1. the reaction Ir(EtCp)(cod)* → Ir(cod)* + (EtCp)* on Ir(111) precovered with 3.7 NH per nm², 1.61 nm² cell, cod: 1,5-cyclooctadiene: harmonic transition-state theory on rev-vdW-DF2 (remark: this method missed its lab check on clean surfaces' barriers; the search may have missed a lower arrangement of the layer; any barrier to entering the layer is left out; the saddle is mainly another motion than the bond's breaking; may be too fast, as any rise to the separated fragments isn't counted) log10 of the reactive sticking coefficient at 300 °C, neglecting site blocking by the layer -7.3
2. the reaction Al(CH3)3* + WF6* → Al(CH3)3F* + WF5* on W(110): harmonic transition-state theory on RPBE//rev-vdW-DF2 (remark: an adsorbed state has a lower form, perhaps behind a barrier; no saddle, as the path falls straight to the products; further bonds break past the saddle) log10(kf/s⁻¹) at 200 °C, per site at unit coverages 12.6, log10(kf/s⁻¹) at 300 °C, per site at unit coverages 12.8, log10(kf/s⁻¹) at 400 °C, per site at unit coverages 12.8
3. Cl-terminated Si(110), reaction SiH4(g) + Cl* → H* + SiH3Cl(g) (exchange with a surface group; the two bonds swap partners) at a surface Si atom, cell cross-section 1.25 nm² parallel to the surface: transition-state theory on ωB97M-V//r2SCAN+rVV10 with a CCSD(T) cluster correction (remark: not checked against measurements; includes the strain of a crowded layer) log rate (base 10, s⁻¹ per free site) with the gas at 1 Torr as the initial state, at 400 °C -15.0, log rate (base 10, s⁻¹ per free site) with the gas at 1 Torr as the initial state, at 600 °C -11.0, log rate (base 10, s⁻¹ per free site) with the gas at 1 Torr as the initial state, at 800 °C -8.4, log rate (base 10, s⁻¹ per free site) with the gas at 1 Torr as the initial state, at 1000 °C -6.6
4. reaction of adsorbed NH2 with adsorbed O to give adsorbed NH and OH on silicon-terminated IrSi(011) (lattice constants b < a < c): r2SCAN+rVV10//rev-vdW-DF2 (remark: the same calculation in rev-vdW-DF2 missed its lab check; a lower minimum lies just before the saddle) activation energy Ea (reference: reactants adsorbed separately) 0.06 eV
5. Ru (0001), bare, bis(cyclopentadienyl)ruthenium adsorbed on a full inhibitor layer of (dimethylamino)trimethylsilane (bound by SiMe3(NMe2) → SiC5H14N* + ½ H2; 1.9 per nm²), cell footprint 1.57 nm²: transition-state theory on rev-vdW-DF2//r2SCAN+rVV10 (remark: not checked against measurements; with estimated vibrations) Arrhenius Ea for molecular desorption at 250 °C 0.37 eV, log10 of the molecular desorption rate constant in s⁻¹ at 150 °C 11.9, log10 of the molecular desorption rate constant in s⁻¹ at 250 °C 12.8
6. wurtzite Ga0.75Sc0.25N with 33.3% Al on the cation sublattice, fully relaxed, single Ga20Al16Sc12N48 SQS: LDA (remark: not checked against measurements) longitudinal bulk acoustic wave velocity along the c axis, open circuit 7.93 km s⁻¹
7. amorphous In-Zn-O with In:Zn = 1:3, O atom (bonded to 4 Zn; 3.61 Å from the defect) at interstitial H (charge -1; as a hydroxyl; nearest metals Zn at 2.2 Å, Zn at 2.3 Å, Zn at 2.4 Å, Zn at 2.6 Å and In at 2.8 Å): LAK on r2SCAN geometries (remark: such values missed their lab check; a learned potential made the glass; it may ionize in a larger cell; metals trap two of the electrons, and in HSE06 such forms are almost never as stable as charge +1) C_Q (e²qQ/h) of ¹⁷O 1.98 MHz
8. the reaction Al(CH3CH(CH2)CH3)2(Cp)* → Al(CH3CH(CH2)CH3)2* + (Cp)* on Al-terminated RuAl(100): r2SCAN+rVV10//rev-vdW-DF2 (remark: this method puts whole depositions too far uphill) energy of reaction with all species adsorbed separately 0.06 eV